First-principles data

1. Cu(100) (Fm-3m) on Cu2ZnGeS4(001) (I-42m): r2SCAN+rVV10 with HSE06 band edges (remark: this method failed a lab check: a barrier's change between two metals on one substrate) electron barrier 0.49 eV, hole barrier 1.18 eV
2. Ge(111) covered by Cr: r2SCAN with HSE06 band edges electron barrier 0.56 eV, hole barrier 0.10 eV
3. Pd2B(101) (Pnnm) on CuAlS2(101) (I-42d): r2SCAN+rVV10 with HSE06 band edges (remark: this method failed a lab check: a barrier's change between two metals on one substrate) electron barrier 2.05 eV, hole barrier 1.09 eV
4. InGaAs2(110) covered by IrGa: r2SCAN with HSE06 band edges (remark: this method failed its lab check) electron barrier -0.24 eV, hole barrier 0.76 eV
5. CdSe(0001) covered by Nb: r2SCAN with HSE06 band edges (remark: this method failed a lab check: a barrier's change between two contacts on one III–V crystal; this method failed a lab check: a barrier's change between two nitrides or other such compounds on Si or Ge) electron barrier -0.38 eV, hole barrier 1.79 eV
6. AlGaN2(10-10) covered by TiGe2: r2SCAN with HSE06 band edges (remark: this method failed its lab check) electron barrier 1.15 eV, hole barrier 3.03 eV
7. PrMg2(111) (Fd-3m) on MgPSe3(0001) (R-3): r2SCAN+rVV10 with HSE06 band edges (remark: this method failed a lab check: a barrier's change between two metals on one substrate; 4f levels left out) electron barrier 1.09 eV, hole barrier 1.91 eV
8. Ge(100) covered by TiP: r2SCAN with HSE06 band edges (remark: this method failed its lab check) electron barrier 0.43 eV, hole barrier 0.22 eV
9. PtTe(0001) (R-3m) on HgCdTe2(001) (P-4m2) [zincblende (100)]: r2SCAN+rVV10 with HSE06 band edges (remark: this method failed a lab check: a barrier's change between two metals on one substrate) electron barrier 0.11 eV, hole barrier 0.32 eV
10. Cd2SeTe(001) covered by Ca2N: r2SCAN with HSE06 band edges (remark: this method failed its lab check) electron barrier 0.02 eV, hole barrier 1.08 eV
11. AlAs(001) covered by Y2In: r2SCAN with HSE06 band edges (remark: this method failed its lab check) electron barrier 0.48 eV, hole barrier 1.52 eV
12. InP(100) covered by ScPd: r2SCAN with HSE06 band edges (remark: this method failed its lab check) electron barrier 0.05 eV, hole barrier 1.28 eV
13. Ti on H-terminated diamond(001): r2SCAN with HSE06 band edges (remark: this method failed its lab check) electron barrier 4.84 eV, hole barrier 0.45 eV
14. V3Pt on BAs(110): r2SCAN with HSE06 band edges (remark: this method failed its lab check) electron barrier 1.38 eV, hole barrier 0.38 eV
15. monolayer MoSe2 on PtTe: r2SCAN+rVV10 with HSE06 band edges (remark: this method failed a lab check: a barrier's change between two contacts, against spectra) electron barrier 1.014 eV, hole barrier 0.791 eV
16. Ti5Si3 on Ga2AsSb(110): r2SCAN with HSE06 band edges (remark: this method failed a lab check: a barrier's change between two contacts on one III–V crystal; this method failed a lab check: a barrier's change between two nitrides or other such compounds on Si or Ge) electron barrier 0.07 eV, hole barrier 0.34 eV
17. GeO2(110) (rutile structure)/Ni(111) interface: r2SCAN+rVV10 with HSE06 band edges electron barrier 1.29 eV
18. Sn_Si substitutional defect at the C54 TiSi2(010)/Si(001) interface, 1.35×10¹⁴ cm⁻²: HSE06 (remark: an idealized interface; the same calculation in r2SCAN failed its lab check) electron barrier 0.36 eV, hole barrier 0.79 eV
19. Ho on α-Ga2O3(11-20): r2SCAN with HSE06 band edges (remark: this method failed its lab check; 4f levels left out) electron barrier 0.65 eV, hole barrier 3.97 eV
20. Co(110) (Fm-3m) on SrV2O6(001) (Pnma): r2SCAN+rVV10 with HSE06 band edges (remark: this method failed a lab check: a barrier's change between two metals on one substrate) electron barrier 0.61 eV, hole barrier 3.60 eV
21. PrMg(110) (Pm-3m) on CdO(100) (Fm-3m): r2SCAN+rVV10 with HSE06 band edges (remark: this method failed a lab check: a barrier's change between two metals on one substrate; 4f levels left out) electron barrier -1.30 eV, hole barrier 2.18 eV
22. ScAs(100) (Fm-3m) on Sb2S3(100) (Pnma): r2SCAN+rVV10 with HSE06 band edges (remark: this method failed a lab check: a barrier's change between two metals on one substrate) electron barrier 0.42 eV, hole barrier 1.37 eV
23. BAs(110) covered by MoSi2: r2SCAN with HSE06 band edges (remark: this method failed a lab check: a barrier's change between two contacts on one III–V crystal; this method failed a lab check: a barrier's change between two nitrides or other such compounds on Si or Ge) electron barrier 1.60 eV, hole barrier 0.16 eV
24. Fm-3m Co2MnSi(110) on Pm-3m Ca3PN(110): r2SCAN+rVV10 with HSE06 band edges (remark: this method failed a lab check: a barrier's change between two metals on one substrate) electron barrier 1.52 eV, hole barrier 0.09 eV